{"compound": "AlGaP (Al content 62.5%)/GaP heterojunction, (001) orientation, at the in-plane lattice constant of GaP", "method": "HSE06 + SOC", "electron barrier from the first layer into the second [eV]": 0.376, "hole barrier from the first layer into the second [eV]": -0.363, "computed first layer's gap [eV]": 2.21, "computed second layer's gap [eV]": 2.22}
{"compound": "KTaO3/KTa0.25Sb0.75O3 heterojunction, (001) orientation, at the in-plane lattice constant of NaTaO3", "method": "a dielectric-dependent hybrid + SOC", "remark": "this method failed a lab check: barrier for electrons", "electron barrier from the first layer into the second [eV]": -0.518}
{"compound": "GaAs/In0.0625Al0.8125Ga0.125As heterojunction, (001) orientation, at the in-plane lattice constant of GaAs", "method": "HSE06 + SOC", "electron barrier from the first layer into the second [eV]": 0.186, "hole barrier from the first layer into the second [eV]": 0.437, "computed first layer's gap [eV]": 1.30, "computed second layer's gap [eV]": 1.93}
{"compound": "GaP/AlGaP (Al content 31.25%) heterojunction, (001) orientation, at the in-plane lattice constant of AlP", "method": "HSE06 + SOC", "electron barrier from the first layer into the second [eV]": -0.148, "hole barrier from the first layer into the second [eV]": 0.194, "computed first layer's gap [eV]": 2.15, "computed second layer's gap [eV]": 2.19}
{"compound": "GaSb/In0.625Ga0.375As0.625Sb0.375 heterojunction, (001) orientation, at the in-plane lattice constant of GaAs0.375Sb0.625", "method": "HSE06 + SOC", "electron barrier from the first layer into the second [eV]": -0.755, "hole barrier from the first layer into the second [eV]": 0.345, "computed first layer's gap [eV]": 0.696, "computed second layer's gap [eV]": 0.286}
{"compound": "GaSb/InGaSb (In content 6.25%) heterojunction, (110) orientation, at the in-plane lattice constant of GaSb", "method": "HSE06 + SOC", "electron barrier from the first layer into the second [eV]": -0.0512, "hole barrier from the first layer into the second [eV]": -0.0324, "computed first layer's gap [eV]": 0.593, "computed second layer's gap [eV]": 0.510}
{"compound": "GaAs/In0.1875Al0.25Ga0.5625As0.5P0.5 heterojunction, (001) orientation, at the in-plane lattice constant of GaAs", "method": "HSE06 + SOC", "electron barrier from the first layer into the second [eV]": 0.325, "hole barrier from the first layer into the second [eV]": 0.334, "computed first layer's gap [eV]": 1.30, "computed second layer's gap [eV]": 1.96}
{"compound": "GaAs/In0.75Ga0.25As0.1875P0.8125 heterojunction, (001) orientation, at the in-plane lattice constant of GaAs", "method": "HSE06 + SOC", "electron barrier from the first layer into the second [eV]": -0.140, "hole barrier from the first layer into the second [eV]": 0.213, "computed first layer's gap [eV]": 1.30, "computed second layer's gap [eV]": 1.38}
{"compound": "In0.5Ga0.5As0.125P0.875/In0.4375Ga0.5625P on In0.4375Ga0.5625P(001)", "method": "HSE06 + SOC", "electron barrier from the first layer into the second [eV]": 0.0761, "hole barrier from the first layer into the second [eV]": 0.122, "computed first layer's gap [eV]": 1.80, "computed second layer's gap [eV]": 1.99}
{"compound": "In0.1875Al0.0625Ga0.75As/In0.125Al0.6875Ga0.1875As0.75Sb0.25 on GaAs(001)", "method": "HSE06 + SOC", "electron barrier from the first layer into the second [eV]": 0.327, "hole barrier from the first layer into the second [eV]": -0.111, "computed first layer's gap [eV]": 1.12, "computed second layer's gap [eV]": 1.34}
{"compound": "Si0.5625Ge0.4375/Si0.40625Ge0.59375 on Si(001)", "method": "HSE06 + SOC", "electron barrier from the first layer into the second [eV]": 0.0628, "hole barrier from the first layer into the second [eV]": -0.166, "computed first layer's gap [eV]": 0.816, "computed second layer's gap [eV]": 0.713}
{"compound": "β-(In0.125Ga0.875)2O3/β-Al0.75In0.5Ga0.75O3 heterojunction, (001) orientation, at the in-plane lattice constant of β-Ga2O3", "method": "a dielectric-dependent hybrid + SOC", "electron barrier from the first layer into the second [eV]": 0.229, "computed first layer's gap [eV]": 4.86, "computed second layer's gap [eV]": 4.99}
{"compound": "AlAs/AlAsP (P content 25%) heterojunction, (001) orientation, at the in-plane lattice constant of GaAs", "method": "HSE06 + SOC", "electron barrier from the first layer into the second [eV]": -0.120, "hole barrier from the first layer into the second [eV]": 0.0892, "computed first layer's gap [eV]": 1.97, "computed second layer's gap [eV]": 1.94}
{"compound": "GaAsP (P content 31.25%)/Al0.0625Ga0.9375As0.5625P0.4375 heterojunction, (110) orientation, at the in-plane lattice constant of AlAs0.625P0.375", "method": "HSE06 + SOC", "electron barrier from the first layer into the second [eV]": 0.0876, "hole barrier from the first layer into the second [eV]": 0.0900, "computed first layer's gap [eV]": 1.70, "computed second layer's gap [eV]": 1.88}
{"compound": "InAsP (P content 25%)/AlPSb (Sb content 62.5%) heterojunction, (001) orientation, at the in-plane lattice constant of InP", "method": "HSE06 + SOC", "electron barrier from the first layer into the second [eV]": 0.829, "hole barrier from the first layer into the second [eV]": -0.0161, "computed first layer's gap [eV]": 0.570, "computed second layer's gap [eV]": 1.38}
{"compound": "GaAs/In0.0625Al0.3125Ga0.625P heterojunction, (001) orientation, at the in-plane lattice constant of GaAs", "method": "HSE06 + SOC", "electron barrier from the first layer into the second [eV]": 0.00392, "hole barrier from the first layer into the second [eV]": 0.491, "computed first layer's gap [eV]": 1.30, "computed second layer's gap [eV]": 1.80}